First-principles data

[RPBE] non-defect Al-O bond near the interface of a-Al2O3 covered by a-ZrO2, 1.0 Å into the amorphous Al2O3 from interface 1, total charge 0, reaction: among the atoms of Al-O + HF, a step that breaks Zr-F, Zr-F, O-Al, O-H and Al-O and forms O-H, Al-F and Al-F (remark: one path at one site in one model; an end point may not be fully relaxed; not checked against measurements): reaction energy, ΔE = -0.05 eV
[r2SCAN] near-interface Ga dangling bond backed by three N, Si3N4 on the polar faces of GaN, 0.6 Å into the GaN from interface 1, the Ga face, (0001), of GaN against Si3N4, total charge 0, reaction: among the atoms of Ga-H + HF, a step that breaks Ga-H, Ga-F, Si-F and N-H and forms Ga-F and H-H (remark: one path at one site in one model; not checked against measurements): reaction energy, ΔE = 0.46 eV
[r²SCAN+rVV10] Si DB backed by three Si atoms near the Si(001)/HfSiO4 interface, 0.6 Å into the Si from interface 1, the upper (001) face of Si against HfSiO4, total charge 0, reaction: Si• + H2O → Si-OH + H (remark: one path at one site in one model; the released atom ends up bonded, not free; an end point may not be fully relaxed; the path dips below its start; the path dips below its end; the reactants have a lower arrangement; the products have a lower arrangement; not checked against measurements): reaction energy, ΔE = 0.11 eV
[HSE06] an O vacancy near the interface of amorphous SiO2 on amorphous InGaZnO4 (model 2), 3.4 Å into the amorphous InGaZnO4 from interface 2, total charge +2, reaction: H in the O vacancy + H on a nearby anion → the vacancy + H2 (remark: one path at one site in one model; the end is hardly a minimum; the products have a lower arrangement; not checked against measurements): reaction energy, ΔE = 1.74 eV
[r2SCAN] V_O near the a-HfO2/a-InGaZn4O7 interface, 0.6 Å into the amorphous InGaZn4O7 from interface 1, total charge 0, reaction: the O vacancy + H2 → 2 H on its cations (remark: one path at one site in one model; the H2 is bound to the site; the reactants have a lower arrangement; the products have a lower arrangement; not checked against measurements): reaction energy, ΔE = -1.32 eV
[HISS] regular network O atom close to the interface of amorphous Al2O3 on amorphous In3GaZn2O8, 6.8 Å into the amorphous In3GaZn2O8 from interface 1, total charge +1, reaction: O-H → H on another O, sought towards the channel's middle (remark: one path at one site in one model; the start is hardly a minimum; the products have a lower arrangement; not checked against measurements): reaction energy, ΔE = -0.12 eV
[HSE06] Si DB backed by three Si atoms near the Si(001)/HfO2 interface, 0.6 Å into the Si from interface 1, the upper (001) face of Si against HfO2, total charge 0, reaction: Si• + H2O → Si-OH + H (remark: one path at one site in one model; the released atom ends up bonded, not free; an end point may not be fully relaxed; not checked against measurements): reaction energy, ΔE = 0.35 eV
[RPBE] Si dangling bond backed by two Si and one Ge near the interface of the HfO2/SiO2 stack on Si0.75Ge0.25(001) strained to Si, 0.4 Å into the Si0.75Ge0.25 from interface 1, the upper (001) face of Si0.75Ge0.25 against SiO2, total charge 0, reaction: among the atoms of Si• + HF, a step that breaks Ge-Si, Hf-F and O-H and forms Si-F and Si-H (remark: one path at one site in one model; not checked against measurements): reaction energy, ΔE = 0.75 eV
[RPBE] Si dangling bond bonded to two C atoms and one N atom near the interface between nitrided SiO2 and 4H-SiC(11-20), 0.6 Å into the 4H-SiC from interface 1, total charge 0, reaction: Si• + H2 → Si-H + H (remark: one path at one site in one model; the same calculation in HSE06 missed its lab check): reaction energy, ΔE = 0.67 eV
[r2SCAN] a Si dangling bond (backed by two Si and one O) near the interface of SiO2 on Si(001), 1.2 Å into the Si from interface 1, total charge 0, reaction: Si• + HF → Si-F + H (remark: one path at one site in one model; the released atom ends up bonded, not free; not checked against measurements): reaction energy, ΔE = -1.07 eV
[r2SCAN] an O vacancy near the interface of amorphous HfO2 on amorphous InGaZnO4, 6.7 Å into the amorphous InGaZnO4 from interface 2, total charge 0, reaction: the O vacancy + H2 → 2 H on its cations (remark: one path at one site in one model; may include a change elsewhere in the stack; the reactants have a lower arrangement; the products have a lower arrangement; not checked against measurements): reaction energy, ΔE = -0.38 eV
[HISS] near-interface Ga dangling bond backed by three N, SiO2 on the polar faces of GaN, 0.7 Å into the GaN from interface 1, the Ga face, (0001), of GaN against SiO2, total charge 0, reaction: Ga-H + H′2 → Ga-H′ + HH′ (remark: one path at one site in one model; an end point may not be fully relaxed; the path dips below its end; not checked against measurements): reaction energy, ΔE = -0.40 eV
[r2SCAN] regular network O atom close to the interface of amorphous Al2O3 on amorphous InGa3Zn2O8, 1.2 Å into the amorphous Al2O3 from interface 1, total charge +1, reaction: O-H → H on another O, sought towards the channel's middle (remark: one path at one site in one model; the reactants have a lower arrangement; the products have a lower arrangement; not checked against measurements): reaction energy, ΔE = -0.59 eV
[RPBE] near-interface trivalent germanium (two Ge back bonds, one O back bond), GeO2 on Ge(001), 0.9 Å into the Ge from interface 1, total charge 0, reaction: Ge-H + H2O → Ge-OH + H2 (remark: one path at one site in one model; an end point may not be fully relaxed; the path dips below its start; the products have a lower arrangement; not checked against measurements): reaction energy, ΔE = 0.24 eV
[HISS] regular Al-O bond near the interface of Al2O3 on GaN(0001), 1.6 Å into the amorphous Al2O3 from interface 1, the Ga face, (0001), of GaN against Al2O3, total charge 0, reaction: among the atoms of Al-O + HF, a step that breaks O-Al, Al-O and O-Al and forms Ga-O, O-Al, O-Al, O-Al, Al-O and Al-F (remark: one path at one site in one model; not checked against measurements): reaction energy, ΔE = -0.27 eV
[r²SCAN+rVV10] Si DB backed by three Si atoms near the Si(001)/Si2N2O interface, 1.0 Å into the Si from interface 2, total charge 0, reaction: Si• + HF → Si-F + H (remark: one path at one site in one model; the released atom ends up bonded, not free; not checked against measurements): reaction energy, ΔE = -0.58 eV
[HSE06] Si DB backed by three Si atoms near the Si(001)/Al2O3 interface, 0.9 Å into the Si from interface 1, the upper (001) face of Si against Al2O3, total charge +1, reaction: Si-H + H on an anion → bare Si + H2 (remark: one path at one site in one model; the end was held apart, and is no minimum; this method missed its lab check): reaction energy, ΔE = 2.04 eV
[r2SCAN] V_O near the a-Al2O3/a-SiO2 interface, 1.2 Å into the amorphous Al2O3 from interface 1, total charge +2, reaction: H in the O vacancy + H on a nearby anion → the vacancy + H2 (remark: one path at one site in one model; an end point may not be fully relaxed; the reactants have a lower arrangement; not checked against measurements): reaction energy, ΔE = 0.00 eV
[RPBE] ordinary bond between two Si atoms near the boundary between SiO2 and Si0.5Ge0.5(001) epitaxially strained to Si, 1.6 Å into the Si0.5Ge0.5 from interface 1, total charge 0, reaction: among the atoms of Si-Si + H2O, a step that breaks Si-Si and O-H and forms Si-O, Si-H and Si-O (remark: one path at one site in one model; not checked against measurements): reaction energy, ΔE = 0.44 eV
[HSE06] C3≡Si• dangling bond near the Al2O3/4H-SiC(0001) interface, 0.8 Å into the 4H-SiC from interface 1, the Si face, (0001), of 4H-SiC against Al2O3, total charge +1, reaction: Si-H + H in a bond of the channel → bare Si + H2 (remark: one path at one site in one model; an end point may not be fully relaxed; the path dips below its end; this method missed its lab check): reaction energy, ΔE = -0.41 eV
[r2SCAN] regular network O atom close to the interface of amorphous HfO2 on amorphous In3GaZn2O8, 3.4 Å into the amorphous HfO2 from interface 1, total charge +1, reaction: among the atoms of O-H, a step that breaks O-H and forms Zn-O and O-H (remark: one path at one site in one model; may include a change elsewhere in the stack; not checked against measurements): reaction energy, ΔE = -0.03 eV
[r²SCAN+rVV10] non-defect Ga-O bond near the interface of a-InGa3Zn2O8 covered by a-HfO2, 2.2 Å into the amorphous InGa3Zn2O8 from interface 1, total charge 0, reaction: Ga-O + NH3 → Ga-NH2 + H-O (remark: one path at one site in one model; the products have a lower arrangement; not checked against measurements): reaction energy, ΔE = 1.00 eV
[HSE06] Si dangling bond back-bonded to two N and one O near the Si4O5N2/Si(001) interface, 4.1 Å into the amorphous Si4O5N2 from interface 1, total charge 0, reaction: Si-H → bare Si + H on a nearby anion (remark: one path at one site in one model; an end point may not be fully relaxed; the path dips below its start; not checked against measurements): reaction energy, ΔE = 0.34 eV
[HSE06] threefold-coordinated As atom (two Ga neighbors, one Al neighbor, one dangling bond) near the Al2O3/As-terminated GaAs(001) interface, 1.0 Å into the GaAs from interface 2, the lower As-terminated (001) face of GaAs against Al2O3, total charge 0, reaction: among the atoms of As• + HF, a step that breaks As-H and Al-F and forms As-H and Al-F (remark: one path at one site in one model; the dangling bond's spin starts on another atom; an end point may not be fully relaxed; not checked against measurements): reaction energy, ΔE = 1.10 eV
[r2SCAN] a regular Ga-O bond near the interface of amorphous Al2O3 on β-Ga2O3(-201), 1.8 Å into the β-Ga2O3 from interface 1, total charge 0, reaction: Ga-O + H2 → Ga-H + H-O (remark: one path at one site in one model; an end point may not be fully relaxed; the reactants have a lower arrangement; the products have a lower arrangement; not checked against measurements): reaction energy, ΔE = 0.94 eV
[r2SCAN] •N≡Al2Ga center near the Si3N4 interface with polar Al0.25Ga0.75N surfaces, 0.8 Å into the Al0.25Ga0.75N from interface 2, the N face, (000-1), of Al0.25Ga0.75N against Si3N4, total charge 0, reaction: N-H + H′2 → N-H′ + HH′ (remark: one path at one site in one model; an end point may not be fully relaxed; the path dips below its end; not checked against measurements): reaction energy, ΔE = 0.00 eV
[r²SCAN+rVV10] near-interface trivalent germanium (two Ge back bonds, one O back bond), Al2O3 on Ge(001), 0.3 Å into the Ge from interface 2, the lower (001) face of Ge against Al2O3, total charge 0, reaction: Ge• + H2 → Ge-H + H (remark: one path at one site in one model; the released atom ends up bonded, not free; an end point may not be fully relaxed; the path dips below its start; not checked against measurements): reaction energy, ΔE = 0.30 eV
[HISS] non-defect Al-O bond near the interface of a-InGaZnO4 covered by a-Al2O3, 0.1 Å into the amorphous InGaZnO4 from interface 1, total charge 0, reaction: Al-O + H2 → Al-H + H-O (remark: one path at one site in one model; the bonds that change differ from those named; not checked against measurements): reaction energy, ΔE = 1.72 eV
[HSE06] non-defect Hf-O bond near the interface of a-In2O3 covered by a-HfO2, 2.0 Å into the amorphous HfO2 from interface 1, total charge 0, reaction: among the atoms of Hf-O + HF, a step that breaks O-H and forms O-H (remark: one path at one site in one model; an end point may not be fully relaxed; not checked against measurements): reaction energy, ΔE = 0.49 eV
[r²SCAN+rVV10] N dangling bond bonded to three Ga in the Al2SiO5/GaN(0001) interfacial region, 1.1 Å into the GaN from interface 2, the N face, (000-1), of GaN against Al2SiO5, total charge 0, reaction: among the atoms of N• + H2, a step that breaks N-H and forms N-H (remark: one path at one site in one model; not checked against measurements): reaction energy, ΔE = 0.00 eV
[HISS] an As dangling bond (backed by one As, one Ga and one In) near the interface of Al2O3 on As-terminated In0.5Ga0.5As(001), 1.4 Å into the In0.5Ga0.5As from interface 2, the lower As-terminated (001) face of In0.5Ga0.5As against Al2O3, total charge 0, reaction: among the atoms of As• + H2O, a step that breaks O-H and forms As-H (remark: one path at one site in one model; the reactants have a lower arrangement; not checked against measurements): reaction energy, ΔE = -0.11 eV
[LC-ωPBE] N dangling bond bonded to three Ga in the Al2O3/Al0.25Ga0.75N(0001) interfacial region, 1.0 Å into the Al0.25Ga0.75N from interface 2, the N face, (000-1), of Al0.25Ga0.75N against Al2O3, total charge 0, reaction: N• + H2 → N-H + H (remark: one path at one site in one model; not checked against measurements): reaction energy, ΔE = -0.65 eV